Computed values

Q: What does transition-state theory on rev-vdW-DF2//r2SCAN+rVV10 give for the reaction AsH3 → AsH2* + H* (with the H going to the surface's O, opening one of the surface's Si-O bonds) on dried amorphous SiO2 surface exposing strained Si sites (free OH density 1.4 nm⁻²) (1.45 nm² cell, gas at 10 Pa) (remark: this method missed its lab check on sticking probabilities; one patch of a glass that a learned potential made; the slab has a lower form)?
A: The common logarithm of the net per-site reaction rate in s⁻¹ at 150 °C, competition from other reactions ignored is -6.8, the common logarithm of the net per-site reaction rate in s⁻¹ at 250 °C, competition from other reactions ignored is -5.3, the common logarithm of the net per-site reaction rate in s⁻¹ at 350 °C, competition from other reactions ignored is -4.2 and the common logarithm of the net per-site reaction rate in s⁻¹ at 450 °C, competition from other reactions ignored is -4.0.

Q: What does transition-state theory on rev-vdW-DF2//r2SCAN+rVV10 give for the reaction [C4H9S]* + WF6 → F* + [C4H9S]WF5 at a full inhibitor layer of butanethiol (bound by BuSH → C4H9S* + ½ H2; 5.6 per nm²) on clean (100)-oriented TiN surface (1.78 nm² cell, gas at 10 Pa) (remark: not checked against measurements; from a constrained structure, not a true saddle; in the adsorbed product the ligand only bridges to the surface; its electronic state is in doubt; other bonds change too; the constraint may raise the top; the reference layer relaxed to a lower form; the top may be a constrained point on the way into the layer; with estimated vibrations)?
A: The common logarithm of the net per-site reaction rate in s⁻¹ at 250 °C, competition from other reactions ignored is -17.1, the common logarithm of the net per-site reaction rate in s⁻¹ at 400 °C, competition from other reactions ignored is -13.5 and the common logarithm of the net per-site reaction rate in s⁻¹ at 550 °C, competition from other reactions ignored is -11.1.

Task: estimate the transition-state theory on optB88-vdW//r2SCAN+rVV10 result for the reaction O-H* + HfCp2Me2 → O-Hf(C5H5)2Me* + CH4 (HfCp2Me2 = bis(cyclopentadienyl)dimethylhafnium) at a full inhibitor layer of butanethiol (bound by BuSH + OH* → C4H9S* + H2O; 3.3 per nm²) on OH-terminated amorphous HfO2 (6.7 OH nm⁻²) (1.19 nm² cell, gas at 10 Pa) (remark: not checked against measurements; a spectator ligand has slipped on or left its metal; a surface atom is drawn up, over an unknown barrier; an unconfirmed saddle; one patch of a glass that a learned potential made; the separated products may be too high; with estimated vibrations).
Answer: common logarithm of the net per-site reaction rate in s⁻¹ at 150 °C, competition from other reactions ignored -18.4, common logarithm of the net per-site reaction rate in s⁻¹ at 250 °C, competition from other reactions ignored -15.4 and common logarithm of the net per-site reaction rate in s⁻¹ at 350 °C, competition from other reactions ignored -13.4

Q: What does transition-state theory on r2SCAN+rVV10 give for the reaction Mo(CO)6 → Mo(CO)5* + CO at a full inhibitor layer of butylamine (bound by BuNH2 + OH* → C4H10N* + H2O; 3.6 per nm²) on OH-terminated amorphous Al2O3 (7.2 OH nm⁻²) (1.11 nm² cell, gas at 10 Pa) (remark: not checked against measurements; an unconfirmed saddle; one patch of a glass that a learned potential made; the separated products may be too high; the slab has a lower form; with estimated vibrations)?
A: The common logarithm of the net per-site reaction rate in s⁻¹ at 150 °C, competition from other reactions ignored is -11.5, the common logarithm of the net per-site reaction rate in s⁻¹ at 250 °C, competition from other reactions ignored is -9.5 and the common logarithm of the net per-site reaction rate in s⁻¹ at 350 °C, competition from other reactions ignored is -8.2.